At the EAM (force field) level, CoPtCu (I4mm) shows a second-order elastic constant C44 of 84.66 GPa, a Hill-averaged Poisson ratio of 0.359, an isotropic aggregate VP of 4.130 km s⁻¹, an isotropic aggregate VS of 1.939 km s⁻¹ and a Debye characteristic temperature from elastic data of 281.9 K.
At the HSE06 level, the point defect As_Nb in WC-type NbN (1 in every 18 substituted) shows a substitution energy of 5.7 eV.
According to PBEsol, the point defect Ta_W in ScWF6 (Fm-3m) (1 in every 4 substituted) (remark: doubtful: a missing or small moment may come from starting with too little spin, or none) has a substitution energy of -3.2 eV.
At the HSE06 level, Fe3Si4(010) surface (C2/m) (3.6 Å slab) shows a density of states within about 0.2 eV of the Fermi energy of 0.250 states/eV per atom, an electron spin polarization in an energy window around EF of 38.48 % and a largest local spin magnetic moment μ_spin of 2.940 μ_B.
According to PBEsol+DMFT, V2In (I4/mmm) has a highest long-lived on-site d-electron moment in the paramagnetic (PM) phase of 0.298 μ_B, a maximum equal-time d-shell moment of 1.941 μ_B and an effective mass enhancement of 1.384.
At the PBEsol level, the point defect As_Si in ordered LaNiGe0.5Si0.5 (P4mm) (1 in every 4 substituted) shows a substitution energy of -0.6 eV.
At the r²SCAN level, Ge3O4(010) surface (Pbam) (12.5 Å slab) shows a CBM depth below vacuum of 3.8 eV.
According to SevenNet-0 (machine-learned potential), La3Co3Sb (P63/m) has a heat of formation of -0.4 eV/atom.
At the HSE06 level, CoCuSn2(11-20) surface (P-6m2) (10.0 Å slab) shows a magnetic moment per atom of 0.4 μB/atom.
According to PBEsol, Sc2Zn2Sn(100) surface (P4/mbm) (13.6 Å slab) has a surface energy of 1.3 J/m^2.
According to r²SCAN, a neutral In vacancy (site 1 of 2) in YSc2In3N6 (P4/mmm) (48-atom cell) (remark: doubtful: the moment doesn't fit the electron count, so bands are partly filled on this k-mesh) has a total spin magnetic moment of the cell of 0.871 μ_B and a largest local spin magnetic moment μ_spin of 0.115 μ_B.
At the MN15-L level, CrMo3C2 (Fmm2) shows a computed electronic band gap of 0.0 eV.